Calculated properties

According to r2SCAN, interstitial Mg at the 30° Shockley partial in Si (space group Fd-3m) (Burgers vector 1/6⟨112⟩, line along ⟨110⟩, glide plane (111), core structure: glide set, with its core atoms paired along the line, one defect per 15.4 Å of line) has a nearest-neighbour distance of Mg in the bulk, charge state +2 of 2.5 Å and a net charge on the magnesium atom from Löwdin population analysis, for the bulk defect with total charge +2 of 1.61 e.
At the PBEsol level, Al-site Mg impurity at the edge dislocation (b = 1/2⟨110⟩) in Al (space group Fm$\bar{3}$m) (Burgers vector 1/2⟨110⟩, line along ⟨112⟩, glide plane (111), one defect per 9.8 Å of line) shows a nearest-neighbor distance of Mg in the bulk of 2.87 Å and a Löwdin partial charge of Mg in bulk material of 1.48 e.
At the r2SCAN level, interstitial Mg at the threading screw (c-type) dislocation in GaN (space group P6$_3$mc) (Burgers vector [0001], line along [0001], lowest core structure found, one defect per 10.4 Å of line) shows a nearest-neighbour distance of Mg in the bulk, charge state +2 of 2.04 Å and a net charge on the magnesium atom from Löwdin population analysis, for the bulk defect with total charge +2 of 1.74 e.
According to PBEsol, Pd-site Mg impurity at the edge dislocation (b = 1/2⟨110⟩) in Pd (space group Fm$\bar{3}$m) (Burgers vector 1/2⟨110⟩, line along ⟨112⟩, glide plane (111), one defect per 9.5 Å of line) has a nearest-neighbor distance of Mg in the bulk of 2.74 Å and a Löwdin partial charge of Mg in bulk material of 1.14 e.
According to r2SCAN, an extra Mg atom in organosilicate glass (SiCOH) with one methyl group to each Si (charge 0, mean over cells' lowest sites) (remark: this method missed its lab check; the glass is a bond-switching model) has a minimum interatomic distance to Mg of 1.74 Å.
At the r2SCAN level, an extra Mg atom in amorphous SiO2 with one OH group to six Si (charge +2, mean over cells' lowest sites) (remark: this method missed its lab check; the glass is a bond-switching model) shows a minimum interatomic distance to Mg of 2.04 Å.
At the RPBE level, Ni-site Mg impurity at the edge dislocation (b = 1/2⟨110⟩) in Ni (space group Fm$\bar{3}$m) (Burgers vector 1/2⟨110⟩, line along ⟨112⟩, glide plane (111), one defect per 8.7 Å of line) shows a nearest-neighbor distance of Mg in the bulk of 2.56 Å, a Löwdin partial charge of Mg in bulk material of 1.03 e and a Hirshfeld moment on the Mg atom in the bulk crystal of 0.05 Bohr magnetons.
According to PBEsol, Mg on Ru's site at the basal ⟨a⟩ edge dislocation in Ru (space group P63/mmc) (Burgers vector 1/3⟨11-20⟩, line along ⟨1-100⟩, glide plane (0001), one defect per 9.3 Å of line) has a nearest-neighbor distance of Mg in the bulk of 2.68 Å and a Löwdin partial charge of Mg in bulk material of 1.16 e.